We ran r2SCAN+rVV10 on ordered PbSe₀.₇₅Te₀.₂₅ (space group P4mm) and found that its atomic volume is 30.3 A^3/atom.
When PbGe3 (space group Cmcm) is calculated with DFT-PBE, the atomic volume is 28.4 A^3/atom.
We ran DFT-r2SCAN on Au₃TaS₂Te₂ (space group Cmm2) (-2.4% (010) biaxial strain) and found that its atomic volume is 27.5 A^3/atom.
When BaSrZrSnO₆ (space group Pmmm) is calculated with DFT-PBEsol, the atomic volume is 14.1 A^3/atom.
We ran PET-OMat-S (machine-learned potential) on Ta₂WCrN₂ (space group P4mm) and found that its atomic volume is 11.9 A^3/atom.
When HfWN₂ (space group P-6m2) (P-6m2 chemical order, 62% hetero-pairs) is calculated with PET-MAD-S 1.6 (machine-learned potential), the atomic volume is 10.9 A^3/atom.
We ran rev-vdW-DF2 on BiSb₃Se₃Te₃ (space group R3m) (-2.25% (001) biaxial strain) and found that its atomic volume is 29.7 A^3/atom.
When GeScSbSe₄ (space group I-4m2) is calculated with DFT-PBEsol, the atomic volume is 24.2 A^3/atom.